| Formula | Case | Theory | Potential energy gain after 13.3 fs [eV] | Potential energy gain after 26.8 fs [eV] | Potential energy gain after 41.8 fs [eV] | Potential energy gain after 61.3 fs [eV] | Potential energy gain after 91.3 fs [eV] | Potential energy gain after 139.3 fs [eV] |
|---|---|---|---|---|---|---|---|---|
| H-terminated Si(111) (one H per surface Si) after addition of 3.5 HF per nm² | recoil ejection of SiH2F from the surface, SiH2F with 1 Si-Si bond to the surface given 4.737 eV of translational energy straight out along the normal, its Si starting 0.64 Å under the highest atom, single run in a 1.15 nm² cell at 0 K | r²SCAN molecular dynamics | 0.73 | 1.51 | 2.08 | 2.72 | 3.71 | 4.06 |